{"formula": "In2BiSbSe4", "sg": "No. 10", "case": "(001) in-plane biaxial strain of +1.6%", "xc": "LDA", "lowest optical phonon at the zone centre (negative if imaginary) [cm⁻¹]": 37.23}